* NpOs2Si2 [I4/mmm]: hybrid DFT (HSE06) D(E) averaged from about 0.2 eV below to about 0.2 eV above E_F 0.407 states/eV per atom, near-E_F spin polarization 3.43 %, highest spin moment of any atom 3.617 μB
* HfIr5Al4 [P4/mmm]: DFT (r2SCAN) D(E) averaged from about 0.2 eV below to about 0.2 eV above E_F 0.174 states/eV per atom
* (10-10) trigonal Ag2Ga2MgSr surface [P-3m1, trigonal], d_slab = 11.6 Å: DFT (r2SCAN) D(E) averaged from about 0.2 eV below to about 0.2 eV above E_F 0.505 states/eV per atom
* trigonal CSe2TaV [P3m1, trigonal], freestanding sheet, layer number N = 1: HSE06+D3(BJ) D(E) averaged from about 0.2 eV below to about 0.2 eV above E_F 0.172 states/eV per atom
* orthorhombic Pt3Ti2 [Cmcm, orthorhombic]: DFT (r2SCAN) D(E) averaged from about 0.2 eV below to about 0.2 eV above E_F 0.588 states/eV per atom
* (101) tetragonal Al4Cu2Fe surface [I4/mmm, tetragonal], d_slab = 7.6 Å: hybrid DFT (HSE06) D(E) averaged from about 0.2 eV below to about 0.2 eV above E_F 0.462 states/eV per atom
* (101) tetragonal PSnSr4 surface [P4/mmm, tetragonal], d_slab = 17.4 Å: MS-B86bl D(E) averaged from about 0.2 eV below to about 0.2 eV above E_F 0.475 states/eV per atom
* Pd2ZnIn2, (100) film, about 10 Å thick (on the ordered crystal's own axes), with Sn for the outermost In: hybrid DFT (HSE06) D(E) averaged from about 0.2 eV below to about 0.2 eV above E_F 0.258 states/eV per atom
* (11-20) rhombohedral CoGa4LaRh2 surface [R-3m, rhombohedral], d_slab = 4.2 Å: DFT (PBEsol) D(E) averaged from about 0.2 eV below to about 0.2 eV above E_F 0.660 states/eV per atom
* (11-20) trigonal CGaMnMo surface [P-3m1, trigonal], d_slab = 4.4 Å: DFT (r2SCAN) D(E) averaged from about 0.2 eV below to about 0.2 eV above E_F 0.433 states/eV per atom, near-E_F spin polarization -3.09 %, highest spin moment of any atom 3.130 μB
* monoclinic MoTa5 [C2/m, monoclinic]: DFT (r2SCAN) D(E) averaged from about 0.2 eV below to about 0.2 eV above E_F 1.085 states/eV per atom
* Co3Si [Cmcm], (100) surface, 9.3 Å film: hybrid DFT (HSE06) (remark: doubtful: the cells may be in different spin or electronic states, so their differences needn't come from the stated change) D(E) averaged from about 0.2 eV below to about 0.2 eV above E_F 0.183 states/eV per atom, near-E_F spin polarization 69.42 %, highest spin moment of any atom 1.815 μB